Simulation summary

crystal & space group & system & functional & calculated band gap [eV] \\
\hline
W$_3$S$_5$Te & Cm & sheet, 2 layers & HSE06@PBE & 1.5 \\